DFT (PBEsol) predicts that Sn-doped t-ZrO2 (P42/nmc) with 3.12% cation substitution and 3.12% of O sites vacant, the vacancies left uncompensated (relaxed lattice parameters and positions (zero stress), one Zr31SnO62 SQS, no configurational averaging) (remark: the same calculation in r2SCAN+rVV10 missed its lab check) has an energy referenced to the polar Pca21 structure of 4.5 meV per formula unit. DFT (r2SCAN) gives antipolar Pbca-ZrO2 with 18.8% of the host cations replaced by scandium and 4.69% of the oxygen sites left vacant to compensate (relaxed lattice parameters and positions (zero stress), one Zr26Sc6O61 SQS, no configurational averaging) (remark: not checked against measurements; a more distorted form of the stress-free polar phase is lower) an energy referenced to the polar Pca21 structure of -24.7 meV per formula unit. DFT (PBEsol) gives tetragonal P42/nmc HfO2 with Al substituting 6.25% of the cation sites and charge-compensating vacancies on 1.56% of the O sites (relaxed lattice parameters and positions (zero stress), one Hf30Al2O63 SQS, no configurational averaging) (remark: the same calculation in r2SCAN+rVV10 missed its lab check; the tetragonal cell is distorted, and is tetragonal only on average) an energy referenced to the polar Pca21 structure of 20.1 meV per formula unit. HSE06 on r²SCAN+rVV10 geometries gives antipolar orthorhombic (Pbca) ZrO2 with Y on 6.25% of the cation sites, compensating vacancies on 1.56% of the O sites and uncompensated vacancies on 3.12% of the O sites (stress-free, one quasi-random Zr30Y2O61 cell) (remark: not checked against measurements) an energy referenced to the polar Pca21 structure of -0.3 meV per formula unit. HSE06 on r²SCAN+rVV10 geometries gives the nonpolar orthorhombic Pbcn polymorph of HfO2 at an C cation fraction of 3.12% (relaxed lattice parameters and positions (zero stress), one Hf31CO64 SQS, no configurational averaging) (remark: not checked against measurements) an energy referenced to the polar Pca21 structure of 29.8 meV per formula unit. HSE06 on r²SCAN+rVV10 geometries predicts that monoclinic Hf0.75Zr0.25O2 (P21/c) with uncompensated O vacancies on 3.12% of O sites (relaxed lattice parameters and positions (zero stress), one Hf24Zr8O62 SQS, no configurational averaging) (remark: not checked against measurements) has an energy referenced to the polar Pca21 structure of -57.2 meV per formula unit. DFT (r2SCAN) predicts that monoclinic Hf0.5Zr0.5O2 (P21/c) alloyed with In and Ta at 3.12% and 3.12% of the metal sites, respectively (relaxed lattice parameters and positions (zero stress), one Hf15Zr15InTaO64 SQS, no configurational averaging) (remark: not checked against measurements) has an energy referenced to the polar Pca21 structure of -52.7 meV per formula unit. HSE06 on r²SCAN+rVV10 geometries gives (Al,Ga):ZrO2, tetragonal P42/nmc, 6.25% Al plus 6.25% Ga cation-site substitution with compensating vacancies on 3.12% of O sites (relaxed lattice parameters and positions (zero stress), one Zr28Al2Ga2O62 SQS, no configurational averaging) (remark: the same calculation in r2SCAN+rVV10 missed its lab check; the polar phase is strongly distorted; the tetragonal cell is distorted, and is tetragonal only on average) an energy referenced to the polar Pca21 structure of -18.2 meV per formula unit. DFT (PBEsol) gives non-polar orthorhombic (Pbcn) HfO2 with Y on 12.5% of the cation sites, Ge on 6.25% of the cation sites and compensating vacancies on 3.12% of the O sites (stress-free, one quasi-random Hf26Y4Ge2O62 cell) (remark: not checked against measurements) an energy referenced to the polar Pca21 structure of 103.8 meV per formula unit. DFT (r2SCAN) gives yttrium and tantalum co-doped tetragonal-phase HfO2 (P42/nmc), at 12.5% and 12.5% of cation sites, respectively (relaxed lattice parameters and positions (zero stress), one Hf24Y4Ta4O64 SQS, no configurational averaging) (remark: the same calculation in r2SCAN+rVV10 missed its lab check) an energy referenced to the polar Pca21 structure of 20.7 meV per formula unit. DFT (LDA) predicts that the tetragonal (P42/nmc) phase of ZrO2 with cation-site Sc on 3.12% of cation sites and anion-site F on 1.56% of anion sites (relaxed lattice parameters and positions (zero stress), one Zr31ScO63F SQS, no configurational averaging) (remark: the same calculation in r2SCAN+rVV10 missed its lab check) has an energy referenced to the polar Pca21 structure of 15.5 meV per formula unit. r²SCAN+rVV10 gives Y-doped monoclinic Hf0.5Zr0.5O2 (P21/c) with 6.25% of cation sites doped, charge-compensating O vacancies on 1.56% of O sites and uncompensated O vacancies on a further 3.12% (relaxed lattice parameters and positions (zero stress), one Hf15Zr15Y2O61 SQS, no configurational averaging) (remark: not checked against measurements; a structure wasn't relaxed in its final electronic state; an electronic state is unsure) an energy referenced to the polar Pca21 structure of -19.0 meV per formula unit. DFT (LDA) predicts that monoclinic (P21/c) Hf0.5Zr0.5O2 with Nb on 6.25% of the cation sites and N on 3.12% of the anion sites (stress-free, one quasi-random Hf15Zr15Nb2O62N2 cell) (remark: not checked against measurements) has an energy referenced to the polar Pca21 structure of -51.8 meV per formula unit. DFT (LDA) predicts that antipolar Pbca-ZrO2 with 6.25% of the host cations replaced by cobalt and 3.12% of the oxygen sites left vacant to compensate (relaxed lattice parameters and positions (zero stress), one Zr30Co2O62 SQS, no configurational averaging) (remark: not checked against measurements) has an energy referenced to the polar Pca21 structure of -9.8 meV per formula unit. DFT (PBEsol) gives co-substituted orthorhombic HfO2 (space group Pbcn, No. 60) with cation-site occupancies of 3.12% Y and 3.12% Sc and 1.56% of the O sublattice unoccupied to balance the charge (relaxed lattice parameters and positions (zero stress), one Hf30YScO63 SQS, no configurational averaging) (remark: not checked against measurements) an energy referenced to the polar Pca21 structure of 79.2 meV per formula unit. HSE06 on r²SCAN+rVV10 geometries predicts that antipolar orthorhombic (Pbca) HfO2 with Al on 12.5% of the cation sites and compensating vacancies on 3.12% of the O sites, with the dopants clustered on neighbouring sites (unstrained Hf28Al4O62 supercell) (remark: not checked against measurements) has an energy referenced to the polar Pca21 structure of 1.0 meV per formula unit.